Computed values

At the DFT (r2SCAN) level, BaSrAuBi (space group F-43m) (remark: without LO-TO splitting) shows a highest phonon wavenumber at q = 0 (without LO–TO splitting) of 99 cm-1. According to DFT (r2SCAN), CsCuCdTe2 (space group Cmme, orthorhombic) has a volume of 35.9 Å3/atom.